Computed values

- GaInS2Se in #8: DFT-r2SCAN enthalpy of formation -0.73 eV per atom
- Sn2SeO5 in #114: SevenNet-0 (machine-learned potential) enthalpy of formation -1.05 eV per atom
- GaAlO3 in #161: DFT (LDA) (remark: doubtful: it includes the strain energy of another functional's geometry) enthalpy of formation -2.79 eV per atom
- V2ScB6 in #191: DFT (LDA) (remark: doubtful: it includes the strain energy of another functional's geometry) enthalpy of formation -0.86 eV per atom
- Al2AuS3I in #8: DFT (LDA) enthalpy of formation -0.85 eV per atom
- Cs3Ag3As2 in R-3m: MACE-MPA-0 (machine-learned potential) enthalpy of formation -0.36 eV per atom
- Ti7Ir in #225: vdW-DF2 (remark: doubtful: it includes the strain energy of another functional's geometry) enthalpy of formation -0.12 eV per atom
- CdPb3SSe3 in #8: SG4 enthalpy of formation -0.49 eV per atom
- Al2Co2Ge in #164: DFT-HSE06 (remark: doubtful: it includes the strain energy of another functional's geometry) enthalpy of formation -0.21 eV per atom
- Ti2Te in Cmcm: DFT-PBEsol enthalpy of formation -0.47 eV per atom
- BiLuC3N6 in #146: MACE-MPA-0 (machine-learned potential) enthalpy of formation -0.39 eV per atom
- NiSi2P3 in Cc: DFT-PBEsol enthalpy of formation -0.28 eV per atom
- Sr2ZrPbO6 in Pmma: MACE-MPA-0+D3(BJ) (machine-learned potential) enthalpy of formation -2.73 eV per atom
- MoRb4S4 in #215: AM05 enthalpy of formation -0.92 eV per atom
- V3ZrSe8 in #166: SevenNet-l3i5 (machine-learned potential) (remark: doubtful: it includes the strain energy of another functional's geometry) enthalpy of formation -0.79 eV per atom
- CuCe2O4 in #139: DFT (LDA) (remark: doubtful: it includes the strain energy of another functional's geometry) enthalpy of formation -2.95 eV per atom
- NbNaO2 in #187: MACE-MPA-0 (machine-learned potential) enthalpy of formation -2.17 eV per atom
- W2VSe4Te2 in P3m1: rVV10 enthalpy of formation -0.34 eV per atom
- Li2TaO3 in Immm: DFT-PBEsol enthalpy of formation -2.47 eV per atom
- NbGeC2 in #156: SevenNet-l3i5 (machine-learned potential) enthalpy of formation 0.27 eV per atom
- Cr2YGe2 in #139: DFT-PBEsol enthalpy of formation -0.41 eV per atom
- IrZnF6 in #163: DFT (LDA) (remark: doubtful: it includes the strain energy of another functional's geometry) enthalpy of formation -2.03 eV per atom
- Pb4Pd4La3 in #71: r2SCAN+SOC (remark: doubtful: it includes the strain energy of another functional's geometry) enthalpy of formation -0.70 eV per atom
- Zn2Mg2SSe3 in #113: SevenNet-0+D3(BJ) (machine-learned potential) enthalpy of formation -1.00 eV per atom